{"formula": "gas-phase electron-impact dissociative ionization AlCl2(NH2) + e⁻ → Cl⁺ + AlCl(NH2) + 2e⁻", "xc": "PBE0-D3(BJ)//ωB97X-D3(BJ)", "remark": "not checked against measurements", "0 K thermochemical threshold energy [eV]": 17.93}
{"formula": "gas-phase electron-impact dissociative ionization PtBr2(CO) + e⁻ → Br⁺ + PtBr(CO) + 2e⁻", "xc": "B2GP-PLYP-D3(BJ)//ωB97X-D3(BJ)", "remark": "not checked against measurements; includes a large, rough spin-orbit shift", "0 K thermochemical threshold energy [eV]": 13.91}